Computed values

The (11-20) surface plane of omega-titanium (4.6 Å slab) was studied in EAM (force field), where its surface energy γ equals 1.1 J/m2. In experiments on Ti (P63/mmc), the mean surface energy is 1.7 J/m².
Within RPBE, the (001) surface plane of face-centered cubic strontium (9.0 Å slab) (remark: doubtful: it includes the strain energy of another functional's geometry) is found to have a surface energy γ of 0.3 J/m2.
The (11-20) surface plane of ordered PbSe0.5Te0.5 (R-3m) (4.5 Å slab) was studied in DFT (PBEsol), where its surface energy γ equals 0.3 J/m2.
The (100) surface plane of YCuAs2 (P4/nmm) (7.7 Å slab) was studied in DFT (PBEsol), where its surface energy γ equals 1.3 J/m2.
Within PET-MAD-S 1.6+D3(BJ) (machine-learned potential), the (100) surface plane of ScVSi2 (Pmn21) (5.4 Å slab) is found to have a surface energy γ of 2.1 J/m2.
The (110) surface plane of CoAl7 (P2/m) (4.8 Å slab) was studied in DFT (LDA) (remark: doubtful: it includes the strain energy of another functional's geometry), where its surface energy γ equals 0.9 J/m2.
Within PET-OMat-S (machine-learned potential), the (0001) surface plane of FeRu3 (P63/mmc) (6.2 Å slab) is found to have a surface energy γ of 2.4 J/m2.
Within bond-order (force field), the (10-10) surface plane of WZ gallium monoarsenide (7.0 Å slab) is found to have a surface energy γ of 0.9 J/m2. Experiment gives GaAs (zinc-blende, F-43m) a surface energy of 0.86 J/m² ((110) face).
Within optB88-vdW, the (010) surface of La2PtAu (Amm2) (7.9 Å film) is found to have a surface energy γ of 1.3 J/m2.
The (11-20) surface plane of L11 CuNi (6.2 Å slab) was studied in DFT (PBEsol), where its surface energy γ equals 2.4 J/m2.
The (010) surface of BGaAlP3 (Imm2) (7.2 Å film) was studied in SevenNet-l3i5+D3(BJ) (machine-learned potential), where its surface energy γ equals 1.2 J/m2.
The (010) surface plane of ZrGa2-type TiAl2 (18.2 Å slab) was studied in revPBE (remark: doubtful: it includes the strain energy of another functional's geometry), where its surface energy γ equals 1.6 J/m2.
Within DFT (PBEsol), the (11-20) surface plane of ordered Ga0.5Al0.5As (P3m1) (8.0 Å slab) is found to have a surface energy γ of 0.7 J/m2.
Within DFT (PBEsol), the (110) surface plane of RuIr (P4/mmm) (11.4 Å slab) is found to have a surface energy γ of 3.5 J/m2.
Within PET-MAD-S 1.6 (machine-learned potential), the (001) surface plane of cerussite (lead(II) carbonate) (12.8 Å slab) is found to have a surface energy γ of 0.3 J/m2.
The (11-20) surface of GeSnC2 (R3m) (6.8 Å film) was studied in WC (remark: doubtful: it includes the strain energy of another functional's geometry), where its surface energy γ equals 0.9 J/m2.
Within DFT (PBE), the (010) surface of TaGeSi (Fdd2) (10.9 Å film) (remark: doubtful: it includes the strain energy of another functional's geometry) is found to have a surface energy γ of 1.7 J/m2.
The (001) surface plane of C54-titanium disilicide (10.7 Å slab) was studied in DFT (LDA) (remark: doubtful: it includes the strain energy of another functional's geometry), where its surface energy γ equals 2.2 J/m2.
Within WC, the (0001) surface plane of dhcp lanthanum metal (6.1 Å slab) (remark: doubtful: it includes the strain energy of another functional's geometry) is found to have a surface energy γ of 0.8 J/m2.
Within BLYP, the (001) surface plane of rock-salt scandium monocarbide (Fm-3m) (9.3 Å slab) (remark: doubtful: it includes the strain energy of another functional's geometry) is found to have a surface energy γ of 1.1 J/m2.
The (100) surface of W2MoSi6 (C2/m) (11.8 Å film) was studied in revPBE (remark: doubtful: it includes the strain energy of another functional's geometry), where its surface energy γ equals 2.3 J/m2.
Within DFT (r2SCAN), the (001) surface plane of FeB (iron monoboride) (Pnma) (9.9 Å slab) (remark: doubtful: it includes the strain energy of another functional's geometry) is found to have a surface energy γ of 2.4 J/m2.
The (010) surface of Ta3CN2 (Imm2) (13.5 Å film) was studied in DFT (PBE) (remark: doubtful: it includes the strain energy of another functional's geometry), where its surface energy γ equals 3.5 J/m2.
Within DFT (PBE), the (10-10) surface of PtPb (P63/mmc) (7.6 Å film) is found to have a surface energy γ of 0.6 J/m2.